Simulation summary

[r2SCAN meta-GGA] BaZrO2 (space group P4/mmm): ΔE_f = -2.91 eV per atom
[r2SCAN+U] BeMnO2 (space group P3_121): ΔE_f = -2.40 eV per atom
[r2SCAN meta-GGA] LiFeRh4Al6 (space group P-3m1): ΔE_f = -0.86 eV per atom
[r2SCAN+rVV10] BiSc2F3 (space group P2/m): ΔE_f = -3.01 eV per atom
[r2SCAN+rVV10] Bi2IrTe5 (space group R-3m): ΔE_f = -0.23 eV per atom
[r2SCAN+U] CsMgSc7Cr8F48 (space group R3m): ΔE_f = -3.59 eV per atom
[r2SCAN meta-GGA] rock-salt VH (space group Fm-3m): ΔE_f = -0.20 eV per atom
[r2SCAN meta-GGA] Sn2Si (space group Imm2): ΔE_f = 0.12 eV per atom